Computed values

| compound | method | remark | calculated dielectric film band gap (E_g) [eV] |
|---|---|---|---|
| amorphous Ca0.8B0.2O1.1 deposited on GaN | dielectric-dependent PBE0 | a learned potential made the glass | 5.469 |
| amorphous MgO deposited on GaAs | dielectric-dependent PBE0 | a learned potential made the glass; this method failed its lab check | 5.660 |
| amorphous B0.8Ti0.2O1.37N0.15 deposited on Si | dielectric-dependent PBE0 | a learned potential made the glass; this method failed its lab check | 6.783 |
| amorphous AlBO3 deposited on InAs | dielectric-dependent PBE0 | a learned potential made the glass; this method failed its lab check | 8.480 |